Calculated properties

We ran MACE-MPA-0 (machine-learned potential) on tetragonal NaSnBi2 [P4/mmm] (remark: doubtful: the cell and its end members may not have kept one structure) and found that its mixing enthalpy with respect to Pm-3m NaSn3 and Pm-3m NaBi3 is -1.908 meV per atom.